* freestanding Hf0.5Zr0.5O2 membrane with (011) faces and 8 cation layers, derived from the polar oIII polymorph (Pca2_1), polar axis c, Hf and Zr in alternate planes, in-plane lattice relaxed, with areas as cut, with 1 × (OH⁻ added on the positive face and H⁺ added on the negative face) per 37 Å² cell: r2SCAN+rVV10 (remark: not checked against measurements) change from the bulk in the spacing between cation layers 1 and 2 (counted from the polarization's positive face) -21.4 %, change from the bulk in the spacing between cation layers 2 and 3 (counted from the polarization's positive face) 10.7 %, change from the bulk in the spacing between cation layers 3 and 4 (counted from the polarization's positive face) -1.8 %, change from the bulk in the spacing between cation layers 4 and 5 (counted from the polarization's positive face) 2.9 %, change from the bulk in the spacing between cation layers 5 and 6 (counted from the polarization's positive face) -1.1 %, change from the bulk in the spacing between cation layers 6 and 7 (counted from the polarization's positive face) 4.9 %
* a free-standing (011) film of 8 cation layers cut from monoclinic (P21/c) HfO2, with 1 HF taken up on each face per 37 Å² cell: r2SCAN+rVV10 (remark: not checked against measurements) change from the bulk in the spacing between cation layers 1 and 2 (counted from the surface, mean of both faces) -8.1 %, change from the bulk in the spacing between cation layers 2 and 3 (counted from the surface, mean of both faces) 2.8 %, change from the bulk in the spacing between cation layers 3 and 4 (counted from the surface, mean of both faces) -1.4 %, change from the bulk in the spacing between cation layers 4 and 5 (counted from the surface, mean of both faces) 0.9 %
* freestanding ZrO2 membrane with (111) faces and 8 cation layers, derived from the polar oIII polymorph (Pca2_1), polar axis c, with 1 × (OH⁻ added on the positive face and H⁺ added on the negative face) per 46 Å² cell: r2SCAN+rVV10 (remark: not checked against measurements) change from the bulk in the spacing between cation layers 1 and 2 (counted from the polarization's positive face) 0.3 %, change from the bulk in the spacing between cation layers 2 and 3 (counted from the polarization's positive face) -0.3 %, change from the bulk in the spacing between cation layers 3 and 4 (counted from the polarization's positive face) -0.1 %, change from the bulk in the spacing between cation layers 4 and 5 (counted from the polarization's positive face) 0.0 %, change from the bulk in the spacing between cation layers 5 and 6 (counted from the polarization's positive face) 0.0 %, change from the bulk in the spacing between cation layers 6 and 7 (counted from the polarization's positive face) 0.2 %
* free-standing rutile (P42/mnm) TiO2(100) slab with 6 cation layers, bare: r2SCAN+rVV10 (remark: this method missed its lab check) change from the bulk in the spacing between cation layers 1 and 2 (counted from the surface, mean of both faces) -2.3 %, change from the bulk in the spacing between cation layers 2 and 3 (counted from the surface, mean of both faces) 2.0 %, change from the bulk in the spacing between cation layers 3 and 4 (counted from the surface, mean of both faces) -1.1 %